Computed values

[r2SCAN] monoclinic yttrium hafnium nitride Y₂Hf₂N₃ [C2/m]: L* = 68, a* = 5, b* (CIELAB color) = 2, CIELAB chroma = 5
[r2SCAN] monoclinic intermetallic NiIr [C2/m]: L* = 89, a* = 0.00, b* (CIELAB color) = 4, CIELAB chroma = 4
[r2SCAN] cubic Ti₃HfCN₃ [Pm3̄m]: L* = 67, a* = 16, b* (CIELAB color) = 19, CIELAB chroma = 25
[r2SCAN] orthorhombic intermetallic ZrIrPdCu [Pmmm]: L* = 84, a* = -1, b* (CIELAB color) = -1, CIELAB chroma = 1
[r2SCAN] tetragonal intermetallic Ti₂VIn [P4/mmm]: L* = 77, a* = -3, b* (CIELAB color) = -1, CIELAB chroma = 3
[r2SCAN] MgNi6Al5 [Immm]: L* = 68, a* = 5, b* (CIELAB color) = -10, CIELAB chroma = 11
[r2SCAN] CaZrCu2 [P4/mmm]: L* = 75, a* = 2, b* (CIELAB color) = 8, CIELAB chroma = 8
[r2SCAN] trigonal strontium copper silver antimonide SrCu₂AgSb₂ [P3̄m1]: L* = 69, a* = -4, b* (CIELAB color) = -5, CIELAB chroma = 7
[r2SCAN] cubic strontium magnesium rhodium oxide Sr₄MgRh₃O₁₂ [Im3̄m]: L* = 63, a* = -4, b* (CIELAB color) = 13, CIELAB chroma = 14
[r2SCAN] hexagonal iridium tantalum sulfide Ir₂Ta₉S₆ [P6̄2m]: L* = 76, a* = 2, b* (CIELAB color) = 3, CIELAB chroma = 4
[r2SCAN] SrMg4Pd [Pmma]: L* = 87, a* = -2, b* (CIELAB color) = -2, CIELAB chroma = 3
[r2SCAN] monoclinic ordered Y₃GeTe₀.₅S₁.₅ [C2/m]: L* = 63, a* = 2, b* (CIELAB color) = 0.00, CIELAB chroma = 2
[r2SCAN] hexagonal intermetallic ThNi₂Al₃ [P6/mmm]: L* = 78, a* = 1, b* (CIELAB color) = 9, CIELAB chroma = 9
[r2SCAN] Mg5Ni6Ge [Immm]: L* = 75, a* = 6, b* (CIELAB color) = 5, CIELAB chroma = 8
[r2SCAN] rhombohedral intermetallic Li₂AgAl₂ [R3̄m]: L* = 80, a* = -2, b* (CIELAB color) = 1, CIELAB chroma = 2
[r2SCAN+rVV10] tetragonal intermetallic LaIrIn₂Bi [P4/mmm]: L* = 78, a* = -1, b* (CIELAB color) = 1, CIELAB chroma = 1
[r2SCAN] trigonal intermetallic LaScPt₂Ga₂ [P3̄m1]: L* = 70, a* = 9, b* (CIELAB color) = -1, CIELAB chroma = 9
[r2SCAN] tetragonal intermetallic BaCaMg [I4mm]: L* = 80, a* = 3, b* (CIELAB color) = 7, CIELAB chroma = 8
[r2SCAN] tetragonal potassium palladium oxide K₄PdO₄ [I4/m]: L* = 47, a* = 22, b* (CIELAB color) = 24, CIELAB chroma = 33
[r2SCAN] tetragonal neodymium ruthenium silicide NdRuSi₃ [I4mm]: L* = 79, a* = 0.00, b* (CIELAB color) = 0.00, CIELAB chroma = 0.00
[r2SCAN] hexagonal intermetallic La₅Al₅Sn [P6̄m2]: L* = 80, a* = 1, b* (CIELAB color) = 0.00, CIELAB chroma = 1
[r2SCAN+rVV10] monoclinic NbTeSe₂ [P2/m]: L* = 73, a* = 3, b* (CIELAB color) = 15, CIELAB chroma = 16
[r2SCAN] orthorhombic intermetallic MgTi₅Rh₆ [Immm]: L* = 73, a* = 0.00, b* (CIELAB color) = -3, CIELAB chroma = 3
[r2SCAN] tetragonal intermetallic Hf₄MoZn₃ [P4/mmm]: L* = 77, a* = 0.00, b* (CIELAB color) = 3, CIELAB chroma = 3